Calculated properties

GaV₂O₄ (Fd3̄m), +2% biaxial strain in the (110) plane, other dimensions held / LDA / density of states within about 0.4 eV of the Fermi level: 0.710 states/eV per atom / energy relative to the unstrained cell: 12.12 meV/atom / mean in-plane stress, positive in tension: 9.956 GPa
ordered In₀.₂₅Ga₀.₇₅Te₀.₅Se₀.₅ (P3m1) / PBE+D3(BJ) (remark: without LO-TO splitting) / top optical phonon: 281 cm-1